Calculated properties

## TaMoN (P4/nmm)
r2SCAN+rVV10 results
ρ: 13.14 g cm⁻³
signed distance to the hull of all other phases (positive above): 12 meV/atom
cohesion energy: 7.32 eV atom⁻¹
electronic DOS g(EF): 0.23 per eV per atom

## LuNaSe2 (R-3m)
r²SCAN results
ρ: 6.02 g cm⁻³
signed distance to the hull of all other phases (positive above): -148 meV/atom
cohesion energy: 4.55 eV atom⁻¹

## Ni4Li3O7 (R3)
r²SCAN results
formation energy: -1.49 eV atom⁻¹

## CrCsAs (P4/nmm)
r2SCAN+rVV10 results
maximum atomic magnetic moment μ_max: 3.36 Bohr magnetons
μ_0M_s: 0.00 T
absolute DOS spin polarization at EF: 0.0 %
min(E_non-FM) − EFM: -17 meV per magnetic atom

## CsPbCl3 (P4/mbm)
r2SCAN+rVV10 results
magnetic moment per atom: 0.00 Bohr magnetons per atom

## GaScO3 (R-3)
vdW-DF-cx results
magnetic moment per atom: 0.00 Bohr magnetons per atom

## GaRhI6 (Fdd2)
r²SCAN results
theoretical smallest direct gap: 1.51 eV

## EuBaCs2I6 (P31c)
GGA-PBE results
formation energy: -1.67 eV atom⁻¹